When rhombohedral lutetium aluminum gallium oxide (Lu₄Al₃GaO₁₂) (R3) is calculated with HSE06 (remark: doubtful: it includes the strain energy of another functional's geometry), the LuAlO₃–LuGaO₃ mixing energy (R32 endmembers as reference) is -0.135 meV atom⁻¹.